Task: estimate the r²SCAN result for W₂Rh₅Pt₅ (C2/m, monoclinic).
Answer: density of states at the Fermi level 0.79 per eV per atom